Computed values

rev-vdW-DF2 predicts that BaCu2SiTe3Se (Cm) has a formation enthalpy of -0.52 eV atom⁻¹.
AM05 predicts that TiNb2Si2C5 (P3m1) has a formation enthalpy of 0.01 eV atom⁻¹.
r2SCAN+D3(BJ) gives NaLi2N9 (C2/m) a formation enthalpy of -0.18 eV atom⁻¹.
PBEsol predicts that BeZn5S4Te2 (P3m1) has a formation enthalpy of -0.64 eV atom⁻¹.
r2SCAN gives K2TiH6 (P-62m) a formation enthalpy of -0.32 eV atom⁻¹.
PBEsol gives Zn5STe4 (Imm2) a formation enthalpy of -0.46 eV atom⁻¹.
PBEsol predicts that Sc2InN3 (Pmmm) has a formation enthalpy of -1.30 eV atom⁻¹.
r2SCAN predicts that PbZn3Se2Te2 (Pm) has a formation enthalpy of -0.56 eV atom⁻¹.
MS1 gives GaAlO3 (R32) a formation enthalpy of -2.54 eV atom⁻¹.
r2SCAN predicts that Gd2Cu2GeSn (P-6m2) has a formation enthalpy of -0.63 eV atom⁻¹.
RPA@PBEsol gives Ta3Mo2Co (P4/mmm) (remark: doubtful: it includes the strain energy of another functional's geometry) a formation enthalpy of -0.16 eV atom⁻¹.
PET-OMat-S (machine-learned potential) predicts that Nb2GeC MAX phase (P63/mmc) has a formation enthalpy of -0.57 eV atom⁻¹.
PBEsol predicts that CaMg3Sc2Ag6 (I4mm) has a formation enthalpy of -0.26 eV atom⁻¹.
rMS-RPBEl gives Mg4TeO7 (R3) a formation enthalpy of -1.25 eV atom⁻¹.
LAK gives PbGeSi6 (R3m) (remark: doubtful: it includes the strain energy of another functional's geometry) a formation enthalpy of 0.20 eV atom⁻¹.
r2SCAN predicts that NiCo3Si4 (R3) has a formation enthalpy of -0.49 eV atom⁻¹.